Calculated properties

GaAl₃As₄ (space group C2/m, No. 12), Se on the As site (Se_As) (next to 3 Al and 3 Ga), 6.25% Se-doped, under -1.2% (112̄0) epitaxial strain / LDA / density of states within about 0.4 eV of the Fermi energy: 0.266 states/eV per atom